Calculated properties

CCSD(T)//ωB97X-D3(BJ) predicts that gaseous GaMe(Me-amd) (name: (N,N'-dimethylacetamidinato)(methyl)gallium) (remark: not checked against measurements) has a vertical IP of 6.34 eV, an adiabatic IP of 5.14 eV, a vertical electron affinity (VEA) of 0.33 eV, an AEA of 0.85 eV and a vertical detachment energy (VDE) of the anion of 1.35 eV.

r²SCAN with HSE06 band edges gives cadmium substituting for indium (CdIn) in ordered In0.25Al0.75As [P-43m, no. 215] (ordered alloy) (remark: may be too deep; only probably shallow; this method missed its lab check) an acceptor ionization energy (−/0) of 0.18 eV and a (−/0) CTL below the CBM of 1.97 eV.

rev-vdW-DF2 predicts that the band of the antisymmetric Mo-O stretch of O bonded to two Hf and Mo (mixed with the skeletal bend at Hf bonded to seven O; skeletal bend at Mo bonded to five O; the higher in wavenumber of 2 such; one mode per cell) at the reacting site after the step O-H* + O-MoO2Cl* → (O)2MoO2* + HCl (earlier: MoO2Cl2 binds at O-H and loses Cl as HCl) on hydroxylated monoclinic HfO2(001), with 7.6 bridging OH per nm² (1.1 nm² cell) (remark: such values missed their lab check in r2SCAN+rVV10; the product may have lower forms; less sure, as it couples to atoms that were held) has a harmonic normal-mode frequency of 631 cm⁻¹.

DD-PBE0 on HSE06 geometries predicts that the oxygen-silicon pair (OP–SiIn) in indium phosphide (charge +1, spin 1/2, about Cs symmetry, nucleus: In with 4 P at 2.55 to 2.59 Å, 4.19 Å from the atom with the most spin, mean of 2 alike) (remark: this charge is never the stable one; the isotropic part lacks core polarization) has an isotropic hyperfine coupling constant a_iso for ¹¹⁵In of 64.0 MHz and an anisotropic ¹¹⁵In hyperfine interaction constant b (A∥ = a + 2b) of 2.69 MHz.